* LaRh2B2C [I4/mmm]: GGA-PBEsol lowest optical phonon at the zone centre (negative if imaginary) 108.3 cm⁻¹
* Mg4BeSe2Te3 [Imm2]: MACE-MPA-0 (machine-learned potential) lowest optical phonon at the zone centre (negative if imaginary) 36.53 cm⁻¹
* KSr2InBr6 [R3]: MACE-MPA-0 (machine-learned potential) lowest optical phonon at the zone centre (negative if imaginary) 40.32 cm⁻¹
* CuPF6 [Fm-3m]: GGA-PBEsol lowest optical phonon at the zone centre (negative if imaginary) -59.28 cm⁻¹, birefringence (extraordinary less ordinary index) 0.000
* trigonal In₂NP [P3m1, no. 156]: r²SCAN lowest optical phonon at the zone centre (negative if imaginary) 32.35 cm⁻¹
* Sc3InN4 [Pm-3m]: GGA-PBEsol lowest optical phonon at the zone centre (negative if imaginary) 158.4 cm⁻¹, mean lattice thermal conductivity at 300 K 18.43 W/(m K), mean lattice thermal conductivity at 300 K with a single isotope of each element 18.45 W/(m K)
* Y2S2Se [Immm], +4.5% shear strain between [010] and [100]: PET-OMAD-S (machine-learned potential) lowest optical phonon at the zone centre (negative if imaginary) 58.27 cm⁻¹
* hexagonal LiCl [P6₃/mmc, no. 194]: GGA-PBEsol lowest optical phonon at the zone centre (negative if imaginary) 120.8 cm⁻¹, mean electronic relative permittivity 2.645, long-wavelength refractive index (mean over directions) 1.626, birefringence (extraordinary less ordinary index) 0.060; vs experimental value: LiCl (Fm-3m): electronic permittivity = 2.75 (optical), refractive index = 1.662 (at 589 nm, 298 K)
* cubic W₂ZnSe₄ [Fd3̄m, no. 227]: HSE06 lowest optical phonon at the zone centre (negative if imaginary) -350.6 cm⁻¹
* Ni2AuCd [P4/mmm], -1% uniaxial strain along [100]: HSE06 lowest optical phonon at the zone centre (negative if imaginary) 81.49 cm⁻¹
* orthorhombic Cd₃Hg₂STe₄ [Imm2, no. 44]: GGA-PBEsol lowest optical phonon at the zone centre (negative if imaginary) 19.19 cm⁻¹, mean lattice thermal conductivity at 300 K 1.346 W/(m K), mean lattice thermal conductivity at 300 K with a single isotope of each element 1.354 W/(m K)
* orthorhombic Zr₂VAlN₂ [Imm2, no. 44]: PET-OMat-S (machine-learned potential) lowest optical phonon at the zone centre (negative if imaginary) -140.4 cm⁻¹
* trigonal MgZn₅S₄Se₂ [P3m1, no. 156], +2% biaxial strain in the (0001) plane: r²SCAN lowest optical phonon at the zone centre (negative if imaginary) 36.93 cm⁻¹, mean electronic relative permittivity 5.389, long-wavelength refractive index (mean over directions) 2.321, birefringence (extraordinary less ordinary index) -0.031
* orthorhombic RbCuS [Cmcm, no. 63]: GGA-PBEsol lowest optical phonon at the zone centre (negative if imaginary) 44.63 cm⁻¹, mean electronic relative permittivity 3.743, long-wavelength refractive index (mean over directions) 1.935
* tetragonal La₃Cd₂ [I4/mmm, no. 139]: r²SCAN lowest optical phonon at the zone centre (negative if imaginary) 37.75 cm⁻¹
* tetragonal LuZnGa₂ [P4/mmm, no. 123]: HSE06 lowest optical phonon at the zone centre (negative if imaginary) 86.90 cm⁻¹
* Au2Pd2In [C2/m]: GGA-PBEsol lowest optical phonon at the zone centre (negative if imaginary) 87.68 cm⁻¹, electron-phonon coupling constant λ 0.211, electrons' mean free path at 300 K 20.16 nm
* cubic TiCu₃ [Fm3̄m, no. 225]: EAM (force field) lowest optical phonon at the zone centre (negative if imaginary) 172.5 cm⁻¹
* hexagonal KMgSb [P6₃/mmc, no. 194]: PET-OMat-S (machine-learned potential) lowest optical phonon at the zone centre (negative if imaginary) 41.01 cm⁻¹
* orthorhombic SrCaIr₄Ge₄ [Cmmm, no. 65]: HSE06 lowest optical phonon at the zone centre (negative if imaginary) 81.31 cm⁻¹
* AgPt2Zn [I-4m2]: GGA-PBEsol lowest optical phonon at the zone centre (negative if imaginary) 109.2 cm⁻¹
* orthorhombic La₂Ir₂Ni [Immm, no. 71], +4.5% biaxial strain in the (001) plane, other dimensions held: GGA-PBEsol lowest optical phonon at the zone centre (negative if imaginary) 53.11 cm⁻¹
* trigonal PbSi₆C [P3m1, no. 156]: PET-OMat-S (machine-learned potential) lowest optical phonon at the zone centre (negative if imaginary) 36.49 cm⁻¹
* cubic ZrIrCuIn [F4̄3m, no. 216]: GGA-PBEsol lowest optical phonon at the zone centre (negative if imaginary) 89.37 cm⁻¹